With ωB97M-V/SMD//B3LYP-D4, we obtain for Si–Si bond rupture by HF in an aqueous medium for silicon modeled as SiH3-SiH3 (6 extra explicit H2O, [etchant] = 1 M, associative pathway) (remark: this method missed its lab check) an activation free energy at 25 °C (largest rise from the reactants or any earlier minimum) of 94.1 kJ mol⁻¹, a log10 of the pseudo-first-order Eyring rate constant per bond in s⁻¹ at 25 °C and 1 mol/L etchant of -3.7 and a common logarithm of the per-bond second-order rate constant k2 in L mol⁻¹ s⁻¹ (Eyring theory, 25 °C, infinite dilution) of -3.7.

With ωB97M-V/SMD//B3LYP-D4, we obtain for the aqueous cleavage of the Si-O bond of Si(OH)3-OB(OH)2 (a cluster model of borosilicate glass) by HF with HCl (3 further explicit waters, etchant at 1 mol/L, its parts already together, an alternative to the lowest path found, associative path) (remark: this method missed its lab check) an activation free energy at 25 °C (largest rise from the reactants or any earlier minimum) of 51.5 kJ mol⁻¹.